Calculated properties

Within GGA-PBEsol, CaTaNb2O6 [Amm2] ((100) biaxial strain, ε = -1.5%) is found to have a density of states within about 0.2 eV of the Fermi level of 0.361 states/eV per atom, an energy relative to the unstrained cell of 7.475 meV/atom and a mean in-plane stress, positive in tension of -5.673 GPa.
K2PdF4 [I4/mmm] (on the lattice of K2NiF4) was studied in LDA, where its density of states within about 0.2 eV of the Fermi level equals 0.272 states/eV per atom.
CoNi2Cu [R3m] was studied in PBE+D2, where its density of states within about 0.2 eV of the Fermi level equals 1.000 states/eV per atom, its mean Fermi velocity equals 3.065 10⁵ m/s, its spin polarisation near the Fermi level equals -64.97 % and its largest spin moment on one atom equals 1.728 μB.
VGeSi [F222] was studied in r²SCAN, where its density of states within about 0.2 eV of the Fermi level equals 0.516 states/eV per atom.
Zr3V3C4 [P3m1] (fixed Zr3Ti3C4 cell) was studied in optB88-vdW (remark: doubtful), where its density of states within about 0.2 eV of the Fermi level equals 0.543 states/eV per atom.
Within GGA-PBEsol, ordered Hf0.5Zr0.5N [P4/mmm] ((001) biaxial strain, ε = -2%) is found to have a density of states within about 0.2 eV of the Fermi level of 0.297 states/eV per atom, a mean Fermi velocity of 10.28 10⁵ m/s, an energy relative to the unstrained cell of 21.24 meV/atom and a mean in-plane stress, positive in tension of -15.14 GPa.
Within rVV10, PbGe [P63mc] is found to have a density of states within about 0.2 eV of the Fermi level of 0.240 states/eV per atom and a mean Fermi velocity of 4.901 10⁵ m/s.
rock-salt hafnium(III) nitride (-1.5% (001) biaxial strain, out-of-plane dimension fixed) was studied in GGA-PBEsol, where its density of states within about 0.2 eV of the Fermi level equals 0.291 states/eV per atom, its mean Fermi velocity equals 11.16 10⁵ m/s, its energy relative to the unstrained cell equals 13.10 meV/atom and its mean in-plane stress, positive in tension equals -12.71 GPa.
Within LAK, ZrN (zirconium(III) nitride) [P63/mmc] is found to have a density of states within about 0.2 eV of the Fermi level of 0.270 states/eV per atom.
Within AM05, cubic zirconium(IV) carbide is found to have a density of states within about 0.2 eV of the Fermi level of 0.155 states/eV per atom and a mean Fermi velocity of 5.574 10⁵ m/s.
AuIn [P4/mmm] was studied in r²SCAN, where its density of states within about 0.2 eV of the Fermi level equals 0.261 states/eV per atom and its mean Fermi velocity equals 13.52 10⁵ m/s.
Within GGA-PBEsol, NiAs-type CrTe [P63/mmc] (+5.4% shear strain between [1-100] and [0001]) is found to have a density of states within about 0.2 eV of the Fermi level of 0.584 states/eV per atom, a spin polarisation near the Fermi level of 41.81 % and a largest spin moment on one atom of 3.576 μB. Measurements on unstrained CrTe (NiAs type, P63/mmc) find an ordered moment of 2.45 μB (for Cr).
Within GGA-PBEsol, TiNb3 [P2/m] is found to have a density of states within about 0.2 eV of the Fermi level of 1.540 states/eV per atom.
Within LDA, PdTi [Pm-3m] (on the lattice of CoTi) is found to have a density of states within about 0.2 eV of the Fermi level of 1.342 states/eV per atom and a mean Fermi velocity of 4.198 10⁵ m/s.
Within GGA-PBEsol, CeAuSb2 [P4/nmm] (remark: doubtful) is found to have a density of states within about 0.2 eV of the Fermi level of 1.163 states/eV per atom and a spin polarisation near the Fermi level of 63.48 %.
In2S2Se [P-3m1] was studied in PBE+SOC, where its density of states within about 0.2 eV of the Fermi level equals 0.334 states/eV per atom.
Within GGA-PBE, L10 PdZn [P4/mmm] is found to have a density of states within about 0.2 eV of the Fermi level of 0.214 states/eV per atom and a mean Fermi velocity of 11.62 10⁵ m/s.
WTiO4 [P-6m2] was studied in LDA (remark: doubtful), where its density of states within about 0.2 eV of the Fermi level equals 0.162 states/eV per atom.
PtAl3 [Cmmm] was studied in GGA-PBE, where its density of states within about 0.2 eV of the Fermi level equals 0.338 states/eV per atom.
Within GGA-PBE, Ti5Al2C3 MAX phase is found to have a density of states within about 0.2 eV of the Fermi level of 0.308 states/eV per atom.
TaSi2 (tantalum disilicide) [I4/mmm] was studied in r²SCAN, where its density of states within about 0.2 eV of the Fermi level equals 0.263 states/eV per atom and its mean Fermi velocity equals 8.005 10⁵ m/s.
Within GGA-PBE, BeCo2Si [Fm-3m] is found to have a density of states within about 0.2 eV of the Fermi level of 0.416 states/eV per atom and a mean Fermi velocity of 3.113 10⁵ m/s.
Sc6In2CN [Fm-3m] was studied in WC, where its density of states within about 0.2 eV of the Fermi level equals 0.361 states/eV per atom.
Au2AlSn [P-6m2] (uniaxial strain ε = -0.75% along [0001]) was studied in WC, where its density of states within about 0.2 eV of the Fermi level equals 0.285 states/eV per atom and its mean Fermi velocity equals 10.73 10⁵ m/s.